{"formula": "orthorhombic Ra₂HgF₆", "sg": "Immm", "xc": "DFT (r2SCAN)", "density-of-states mass of conduction electrons [m₀]": 0.67, "conduction band effective density of states Nc at 300 K [per cm³]": 1.4e+19, "energy difference between the first and second conduction bands [eV]": 3.94, "valence-band hole effective mass [m₀]": 5.9, "valence-band density-of-states effective mass [m₀]": 11, "VB effective density of states at 300 K [per cm³]": 9e+20}
{"formula": "Y5ScS6", "sg": "C2/m", "xc": "DFT (r2SCAN)", "ε2^inter(0.5 eV)": 9.5, "ε2^inter(0.75 eV)": 3.5, "ε2^inter(1 eV)": 2.2, "ε2^inter(1.25 eV)": 1.8, "ε2^inter(1.5 eV)": 1.6, "ε2^inter(2 eV)": 1.5}
{"formula": "Ba2ScGaO5", "sg": "Imma", "xc": "GW (G0W0 from r²SCAN)", "theoretical minimum direct energy gap [eV]": 4.92, "QP weight at the VBM": 0.76, "spectral weight of the quasiparticle peak at the CBM": 0.84, "theoretical electronic band gap Eg with SOC included [eV]": 4.92, "theoretical smallest direct gap including spin–orbit coupling (SOC) [eV]": 4.92}
{"formula": "tetragonal Sc₂NiIn", "sg": "P4/mmm", "xc": "DFT (r2SCAN)", "ε2^inter(3 eV)": 15, "ε2^inter(5 eV)": 9.8}
{"formula": "orthorhombic Sr₂PdAg₃", "sg": "Pmm2", "xc": "DFT (r2SCAN)", "stiffness coefficient c11 [GPa]": 47.5, "stiffness coefficient c12 [GPa]": 28.5, "stiffness coefficient c13 [GPa]": 29.5, "stiffness coefficient c22 [GPa]": 88.8, "stiffness coefficient c23 [GPa]": 59.8, "stiffness coefficient c33 [GPa]": 86.9}
{"formula": "Zr4N3", "sg": "I4/mmm", "xc": "DFT (r2SCAN)", "color coordinate L*": 78, "CIELAB a* (+ red, − green)": 4, "b*": 0.00, "CIELAB chroma C*": 4}
{"formula": "ZnPaMo2O8", "sg": "I-4", "xc": "r²SCAN+U", "⟨q_Bader⟩(Zn) [e]": 1.45, "⟨q_Bader⟩(Pa) [e]": 3.02, "⟨q_Bader⟩(Mo) [e]": 2.47, "⟨q_Bader⟩(O) [e]": -1.17}
{"formula": "orthorhombic Mg₂IrP", "sg": "Amm2", "xc": "DFT (r2SCAN)", "E_f [eV per atom]": -0.56}
{"formula": "CaAu11In", "sg": "C2/m", "xc": "DFT (r2SCAN)", "N_3d(EF) of Ca in states/(eV·Ca atom)": 0.24, "N_5d(EF) of Au in states/(eV·Au atom)": 0.080, "N_5s(EF) of In in states/(eV·In atom)": 0.091, "N_5p(EF) of In in states/(eV·In atom)": 0.47}
{"formula": "rhombohedral Tl₄CaCdO₈", "sg": "R3m", "xc": "DFT (r2SCAN)", "O 2p orbital occupancy per atom": 5.0, "occupied O 2p band centre relative to EF [eV]": -1.87}
{"formula": "orthorhombic Pd₄Si", "sg": "Fdd2", "xc": "DFT (r2SCAN)", "average interband ε₂ between 800 and 2500 nm": 27}
{"formula": "orthorhombic NdMn₂O₅", "sg": "Pbam", "xc": "r²SCAN+U", "remark": "4f levels left out", "ΔE_hull [meV/atom]": 0.0, "density ρ [g/cm3]": 5.96, "μ_net without 4f moments [μB per formula unit]": 0.00, "observed": "density 5.98 g/cm³ (X-ray)"}
{"formula": "tetragonal ZrNiRu₂B", "sg": "P4/mmm", "xc": "DFT (r2SCAN)", "volume-normalised absorption cross-section of a small spherical particle in water over 400–700 nm [μm²/μm³]": 7.5, "volume-normalised absorption cross-section of a small spherical particle in water over 700–1350 nm [μm²/μm³]": 3.2}
{"formula": "orthorhombic Zr₂Zn₃", "sg": "Fdd2", "xc": "DFT (r2SCAN)", "Zr 4d orbital occupancy per atom": 3.5, "occupied Zr 4d band centre relative to EF [eV]": -1.42, "Zn 3d orbital occupancy per atom": 9.9, "occupied Zn 3d band centre relative to EF [eV]": -7.20}
{"formula": "monoclinic WRh₆Pt₂", "sg": "C2/m", "xc": "DFT (r2SCAN)", "Drude plasma frequency [eV]": 4.35, "Fermi-surface rms average of vF [×10⁵ m/s]": 3.28, "resistivity–mean free path product (ρλ) [×10⁻¹⁶ Ω m²]": 9.54, "ħω_p,min [eV]": 4.23, "plasma frequency along the direction where it is highest [eV]": 4.52, "product of resistivity and electron mean free path along the most favourable axis [×10⁻¹⁶ Ω m²]": 8.98}
{"formula": "tetragonal Ba₂Ga₇Si", "sg": "P4̄m2", "xc": "DFT (r2SCAN)", "volume [Å³/atom]": 22.2}